| formula | system | method | remark | net per-cycle Ru growth at 100 °C [atoms/nm²] | net per-cycle Ru growth at 200 °C [atoms/nm²] | net per-cycle Ru growth at 300 °C [atoms/nm²] |
|---|---|---|---|---|---|---|
| thermal ALD of Ru on Ru(0001) from Ru(EtCp)2, then H2O | doses: 10 Pa for 2 s then 100 Pa for 10 s, with 5 s purges | a mean-field microkinetic model on r²SCAN+rVV10//rev-vdW-DF2 (worse than guessing on published processes) | this model missed its lab check; the model has no sink for the precursor's carbon, so any that stays limits growth; no growth of Ru, with solid C favoured; that may be false, as this functional puts deposition too far uphill | 0.00 | 0.00 | 0.00 |